First-principles data

We ran HSE on a tin dopant on a copper site (Sn_Cu) (site 2 of 2) in enargite Cu3AsS4 (1 in 12) (remark: doubtful: it includes the strain energy of another functional's geometry) and found that its substitution energy is 2.32 eV.

When Ca2Pd5PtAl4 [Cmmm, No. 65] is calculated with SevenNet-0 (machine-learned potential), the formation energy is -0.89 eV per atom.

We ran r²SCAN on Cd3Zn2SeTe4 [Imm2, No. 44] and found that its volume is 31.2 Å³ per atom.

We ran r²SCAN+SOC on the (11-20) Sc4GaAlN2 surface [P-6m2, No. 187] (8.0 Å film) (remark: doubtful: it includes the strain energy of another functional's geometry) and found that its surface energy is 1.55 J/m².

When ZrSn2PtSe8 [C2, No. 5] is calculated with r²SCAN+rVV10, the formation energy is -0.68 eV per atom.

When GdCuO2 [R-3m, No. 166] is calculated with r²SCAN, the electron effective mass is 0.61 electron masses.

When CsKHf2Te4 [Pm] is calculated with TPSS, the density of states within about 0.4 eV of the Fermi level is 0.487 states/eV per atom.

We ran mBEEF on a platinum dopant on a germanium site (Pt_Ge) in stannite-type Cu2ZnGeTe4 (1 in 4) (remark: doubtful: it includes the strain energy of another functional's geometry) and found that its substitution energy is 0.29 eV.

When the (110) Y2AgSe surface [Cmcm, No. 63] (7.8 Å film) is calculated with r²SCAN+SOC (remark: doubtful: it includes the strain energy of another functional's geometry), the surface energy is 1.20 J/m².

We ran HSE on a phosphorus dopant on a selenium site (P_Se) (3-fold site) in Ti4MnSe8 [R-3m, No. 166] (1 in 16) and found that its net spin moment of the cell is 10.68 μB and its largest spin moment on one atom is 4.419 μB.

When a neutral zirconium antisite on the hafnium site (Zr_Hf) in HfZrAuAg [P4mm, No. 99] (32-atom cell) is calculated with r²SCAN, the density of states within about 0.4 eV of the Fermi level is 0.491 states/eV per atom.

When Mo substituting for Ti (13-fold site) in Ti4In2C [I41/amd] (1 in 16) is calculated with LDA, the density of states within about 0.4 eV of the Fermi level is 0.767 states/eV per atom.

We ran GGA-PBEsol on Fr2GeAs2 [Ibam, No. 72] and found that its electron effective mass is 0.14 electron masses.

We ran optB88-vdW on Au3In [Pmmn] and found that its density of states within about 0.2 eV of the Fermi level is 0.312 states/eV per atom.

When the (110) surface of Mg5NiZn4 [P4/mmm] (4.5 Å film) is calculated with WC (remark: doubtful: it includes the strain energy of another functional's geometry), the surface energy is 1.06 J/m².

We ran r²SCAN on Ni7PdPt8 [C2/m, No. 12] (far pair) and found that its density of states within about 0.4 eV of the Fermi level is 0.986 states/eV per atom, its spin polarisation near the Fermi level is -52.29 %, its net spin moment of the cell is 19.61 μB, its largest spin moment on one atom is 1.030 μB and its interaction energy of the pair (negative for attraction) is -0.009 eV.